Computed values

* hexagonal Sc₅Ge₃ (No. 193), r2SCAN structure: PBEsol + Boltzmann transport with a constant mean free path (remark: the same calculation in r2SCAN missed its lab check) normal Hall coefficient at 295 K (low field along a, negative for n-type conduction) -5.69 ×10⁻¹⁰ m³/C, low-field ordinary RH (295 K, H ∥ c) -10.9 ×10⁻¹⁰ m³/C, ordinary ⟨RH⟩ (295 K, B → 0, orientation average) -7.43 ×10⁻¹⁰ m³/C
* aqueous GeH₂(SiH₃)-SiH₃ + HF reaction (Ge–Si cleavage, SiGe cluster model), 3 further explicit waters, etchant at 1 mol/L, direct path with no adduct: ωB97M-V/SMD//B3LYP-D4 (remark: this method missed its lab check; ωB97M-V's barriers for Ge and SiGe are far above those from measured etch rates) effective activation Gibbs energy at 25 °C (maximum rise above the lowest preceding minimum, reactants included) 173.9 kJ mol⁻¹, log10 of the reaction rate per bond in 1/s from the Eyring equation at 25 °C with 1 M etchant -17.7, decimal logarithm of the second-order Eyring rate coefficient per bond in dm³ mol⁻¹ s⁻¹ at 25 °C and infinite dilution -17.7
* isolated Cu adatom on Ru(0001) with 25% Ir in the top layer: transition-state theory on PBEsol with r2SCAN+rVV10's prefactor (remark: not checked against measurements; the added element's arrangement is assumed) site-to-site jump frequency per path along the easiest direction at 25 °C 4.1e+09 s⁻¹, site-to-site jump frequency per path along the easiest direction at 100 °C 1.4e+10 s⁻¹, site-to-site jump frequency per path along the easiest direction at 250 °C 5.9e+10 s⁻¹
* aqueous conversion of [FeF2(OH)(H2O)3]⁻ (octahedral, quintet) to [FeF2(OH)(H2O)]⁻ (tetrahedral, quintet), balanced by liquid water: ωB97M-V/SMD//B3LYP-D4 with 12 explicit outer waters and a learned potential's vibrations (remark: not checked against measurements; unsure by about 10 kJ/mol) standard Gibbs energy change at 25 °C 28.0 kJ mol⁻¹
* bare Cu(111), S atom (in F3S, which has no bond to the surface; bonded to 3 F) of reacted SF6 (split into F3S (with no bond to the surface) and 3 × F (on Cu)), coverage 1.14 per nm²: r2SCAN on r2SCAN+rVV10 geometries (remark: other products may be lower; a charge-transfer final state, so the main line may lie higher) Bader charge of S with the core hole (hole charge included) 1.97 e, Bader electron gain ΔN of the adsorbate in response to core ionization (overestimates the transferred charge) 0.94
* amorphous In-Ga-Zn oxide (In:Ga:Zn = 3:1:1), O atom (bonded to 4 In; 2.92 Å from the defect) at interstitial H (charge +1; as a hydroxyl; nearest metals In at 2.6 Å, In at 2.6 Å, In at 2.8 Å, In at 2.9 Å and In at 3.1 Å): DFT-r2SCAN (remark: not checked against measurements; a learned potential made the glass; without the cell's charged background, about 0.2 eV higher per unit of positive charge; with the core hole its sign may differ) O 1s BE shift (initial state only) vs. mean O BE of the defect-free film 0.29 eV, initial-state chemical shift of the O 1s XPS binding energy from the same atom's defect-free value 0.03 eV
* SiO₂(0001) (α-quartz, 9.7 geminal SiOH/nm²), etch step (*O)2SiCl2 + Cl2(g) → (*O)SiCl3 + *OCl (Cl2 breaking the Si-O back bond), 1.44 nm² cell: transition-state theory on rev-vdW-DF2//r2SCAN+rVV10 (remark: r2SCAN+rVV10 missed its lab check on barriers; a lower path may exist) log10 of the elementary-step rate per free surface site in s⁻¹ from the gas at p = 1 Torr and T = 25 °C -35.6, log10 of the elementary-step rate per free surface site in s⁻¹ from the gas at p = 1 Torr and T = 250 °C -19.6, log10 of the elementary-step rate per free surface site in s⁻¹ from the gas at p = 1 Torr and T = 600 °C -10.9, common logarithm of the rate coefficient in s⁻¹ for crossing the barrier from the adsorbed state at 25 °C -29.7, common logarithm of the rate coefficient in s⁻¹ for crossing the barrier from the adsorbed state at 250 °C -12.2, common logarithm of the rate coefficient in s⁻¹ for crossing the barrier from the adsorbed state at 600 °C -2.8
* wurtzite ZnO (P63mc), vacancy on Zn's site, charge -2, no free-carrier scattering, 1e20 defects/cm³: r2SCAN + T-matrix and Boltzmann transport (remark: this method missed its lab check on dopants that give free carriers; the defect's scattering is probably a little low; a lower structure may have been missed; this charge state may not be the stable one; rough, as an atom is too loosely held to be harmonic) phonon thermal conductivity normal to the c-axis at 300 K 21.3 W m⁻¹ K⁻¹, lattice thermal conductivity along the c axis at 300 K 25.0 W m⁻¹ K⁻¹
* unsupported w-GaN(101̄0) film (P6_3mc, 5 cation layers), bare: one-shot HSE06 on r2SCAN+rVV10 orbitals and geometries (remark: not checked against measurements; the k-mesh can miss a band edge) IP (average of both sides) 6.49 eV, EA (average of both surfaces) 3.65 eV, calculated band gap (counting any surface states) 2.83 eV
* clean (110) surface of tungsten, O atom (in C5O5W; bonded to C, and to 2 W of the surface) of the adsorbed product of the step W(CO)6 → W(CO)5* + CO*, coverage 0.88 per nm²: r2SCAN on r2SCAN+rVV10 geometries (remark: the product may have lower forms) ground-state partial charge on O from Bader analysis -1.12 e, Bader charge of O with the core hole (hole charge included) -0.75 e, Bader electron gain ΔN of the adsorbate in response to core ionization (overestimates the transferred charge) 0.80
* one Au atom on free-standing graphene with a divacancy rebuilt as three pentagons and three heptagons, at the transition state for passing through: r2SCAN+rVV10 (remark: the spin state depends on the k-mesh) μ_Au (Hirshfeld) 0.08 μ_B, spin moment of the whole cell (N↑ − N↓) 1 μ_B
* O vacancy in the vicinity of the a-InGaZnO₄/a-SiO₂ interface (model no. 2), 0.5 Å into the amorphous InGaZnO4 from interface 2, at a site bonded to 2 In + 1 Si: HISS (remark: one site in one model; one charge is only metastable; the glass itself may hold the carrier; the defect moves or rebonds away from this site; not converged with the cell's size; a lower structure may be missing; the same calculation in HSE06 missed its lab check) ε(+2/0) − E_VBM, a-InGaZnO₄ 3.67 eV
* reaction Ti(N(CH3)2)* → Ti* + N(CH3)2* on Si/Ti-terminated C54-TiSi2(131) (axes a < b < c): r2SCAN+rVV10//rev-vdW-DF2 (remark: the same calculation in rev-vdW-DF2 missed its lab check) barrier height from the adsorbed reactant to the transition state 1.28 eV
* H₃PO₄-induced Ge-Ge bond breaking in Ge(GeH₃)(OH)₂-GeH₃ (a germanium cluster model) in water, 3 further explicit waters, etchant at 1 mol/L, associative path: r2SCAN-D4/SMD//B3LYP-D4 (remark: this method missed its lab check; in ωB97M-V/SMD it lies below a neighboring minimum, so is no barrier from that side) ΔG‡ of TS3 (step with 2 H transfers) with respect to the separated reactants at 25 °C 101.3 kJ mol⁻¹
* reaction AlH(Me-amd)* → Al(Me-amd)* + H* on Ir(111), Me-amd: N,N'-dimethylacetamidinate: rev-vdW-DF2 (remark: this method puts whole depositions too far uphill; a bond is so stretched that an adsorbate may be little more than its pieces) reaction energy for separately adsorbed reactants and products 0.09 eV
* gaseous HfI, name: hafnium monoiodide: B2GP-PLYP-D3(BJ)//ωB97X-D3(BJ) (remark: not checked against measurements; spin-contaminated; probably a little low, as the bonds to iodine come out too short) EA_v 0.66 eV, vertical photodetachment energy of the anion 0.86 eV
* Ga₂O₃ with an amorphous structure, O atom (bonded to 3 Ga at 1.80 to 2.14 Å) (the higher in coupling of 2 such), defect-free, quenched sample 4: LAK on r2SCAN geometries (remark: such values missed their lab check; a learned potential made the glass) nuclear quadrupole coupling constant C_Q of ¹⁷O 4.98 MHz
* orthorhombic hafnium oxide (No. 29), C dopant on a Hf site: r2SCAN with HSE06 band edges (remark: a further charge may be stable; the carriers may be the host's own; a charge may not be stable) most positive stable charge 4 e
* a-In-Ga-O (cation ratio In:Ga = 1:1), O atom (bonded to 3 In and 1 Ga at 1.85 to 2.28 Å), defect-free, quenched sample 4: DFT-r2SCAN (remark: such values missed their lab check; a learned potential made the glass) nuclear quadrupole coupling constant C_Q of ¹⁷O -2.02 MHz, EFG asymmetry parameter η 0.70
* ordered inverse spinel zinc orthostannate (No. 91), In dopant on a Zn site, on the 4a site with 6 O neighbours at a mean 2.13 Å: HSE06 + a hydrogenic model with r2SCAN's band mass (remark: the host's gap may be too narrow; this method missed its lab check) (0/+) level relative to the valence band maximum 3.30 eV, (0/+) level's depth below the conduction band minimum 0.03 eV
* the gas-phase dissociative ionization e⁻ + WOCl → WCl⁺ + O + 2 e⁻: PBE0-D3(BJ)//ωB97X-D3(BJ) (remark: not checked against measurements) thermochemical reaction threshold ΔE(0 K) 15.31 eV
* beta-silicon nitride, Al dopant on a Si site, net spin 1 μB at charge 0 and 0 μB at charge -1: DD-r2SCAN + one-dimensional multiphonon theory with HSE06 coupling (remark: from an extrapolated curve; near or past the s-wave limit, so it only shows fast capture; such values missed their lab check badly, and real capture can be far faster) hole capture cross section by direct multiphonon emission at 300 K for the defect in charge state -1 1.7e-13 cm²
* thermal ALD of Mo on Mo(321) from Mo((CH3)3CN)2(N(CH3)2)2, then O2, then H2, doses: 10 Pa for 2 s then 100 Pa for 10 s then 100 Pa for 10 s, with 5 s purges: a mean-field microkinetic model on optB88-vdW//rev-vdW-DF2 (worse than guessing on published processes) (remark: this model missed its lab check; every site acts as a step edge in the model; the model has no sink for the precursor's carbon, so any that stays limits growth; saturation is unsure, as dense layers rebuild the surface) onset temperature of the ALD window in a scan from 50 to 400 °C 375 °C
* a-In-Zn-O (cation ratio In:Zn = 1:2), O atom (bonded to 1 In and 3 Zn; 3.09 Å from the defect) at an O vacancy holding one H (charge -1; as H on metal; the missing O was bonded to 2 In and 2 Zn; nearest metals Zn at 1.9 Å, Zn at 2.0 Å, In at 2.2 Å, In at 2.4 Å and Zn at 3.3 Å): DFT-r2SCAN (remark: such values missed their lab check; a learned potential made the glass; it may ionize in a larger cell; metals trap two of the electrons, and in HSE06 such forms are almost never as stable as charge +1) nuclear quadrupole coupling constant C_Q of ¹⁷O 1.71 MHz, EFG asymmetry parameter η 0.55